Simulation summary

Q: What does DFT (r2SCAN) give for ThAuSi(10$\bar{1}$0) (space group P$\bar{6}$m2) (top layer Th, then Si)?
A: The electron work function is 2.7 eV.

Q: What does DFT (r2SCAN) give for Mg$_{5}$In$_{6}$Sn(0 0 1) (space group Immm) (top layer MgIn$_{2}$Sn, then Mg)?
A: The electron work function is 4.1 eV.

Task: estimate the DFT (r2SCAN) result for Sr$_{3}$EuRhO$_{6}$(02$\bar{2}$1) (space group R$\bar{3}$c) (top layer O, then SrEuO (out of SrEuO$_{2}$) and O).
Answer: electron work function 2.9 eV

Q: What does DFT (r2SCAN) give for Ca$_{3}$Au$_{3}$In(1 0 1) (space group Pnma) (top layer Ca, then Ca and In)?
A: The electron work function is 3.0 eV.

Task: estimate the DFT (r2SCAN) result for ordered SrIn$_{0.5}$Ga$_{3.5}$(0 0 1) (space group P$\bar{4}$m2) (top layer half a plane of Sr, then Ga and 2 Ga).
Answer: electron work function 2.9 eV

Q: What does r2SCAN+rVV10 give for the (100) surface of LaYb3S6 (space group P21/m) (ending in S over YbS)?
A: The electron work function is 5.7 eV.

Q: What does DFT (r2SCAN) give for La$_{3}$NiSi$_{3}$(0 1 1) (space group Imm2) (top layer La, then La, Si and Ni)?
A: The electron work function is 2.5 eV.

Q: What does DFT (r2SCAN) give for LuZrSb(1 0 1) (space group I4/mmm) (top layer Lu, then Zr)?
A: The electron work function is 3.5 eV.

Task: estimate the DFT (r2SCAN) result for Y$_{4}$Ni$_{6}$Al$_{23}$(2 0 $\bar{1}$) (space group C2/m) (top layer Al, then Al and Al).
Answer: electron work function 4.2 eV

Q: What does DFT (r2SCAN) give for Y$_{3}$Ru$_{4}$Al$_{12}$(0001) (space group P6$_{3}$/mmc) (top layer 3 Al, then Ru$_{4}$Al$_{2}$)?
A: The electron work function is 4.4 eV.

Task: estimate the DFT (r2SCAN) result for Ti$_{2}$WO$_{6}$(10$\bar{1}$0) (space group P$\bar{3}$1m) (top layer TiO$_{2}$, then WO$_{2}$).
Answer: electron work function 3.1 eV

Q: What does DFT (r2SCAN) give for GaCr$_{4}$S$_{8}$(3 1 1) (space group F$\bar{4}$3m) (top layer Cr, then 2 S (out of 3 S) and Cr)?
A: The electron work function is 4.9 eV.

Task: estimate the r2SCAN+rVV10 result for CuTiSn$_{2}$S$_{5}$(0 2 1) (space group Cmc2$_{1}$) (top layer S, then S, Sn and S).
Answer: electron work function 5.8 eV

Q: What does DFT (r2SCAN) give for Ta$_{4}$Rh$_{5}$Sb$_{5}$(1 1 0) (space group I$\bar{4}$) (top layer Sb, then Rh)?
A: The electron work function is 4.5 eV.

Task: estimate the DFT (r2SCAN) result for YNi$_{2}$Ge$_{2}$(1 0 3) (space group I4/mmm) (top layer Ni, then Ge).
Answer: electron work function 4.2 eV

Task: estimate the DFT (r2SCAN) result for BaPdGe$_{3}$(0 0 1) (space group I4mm) (top layer Pd, then 2 Ge).
Answer: electron work function 4.6 eV